| Formula | Space group | Case | Functional | Electron work function [eV] |
|---|---|---|---|---|
| V₅As₃ | I4/mcm, tetragonal | (101) surface, V-terminated, with As beneath | r²SCAN | 4.12 |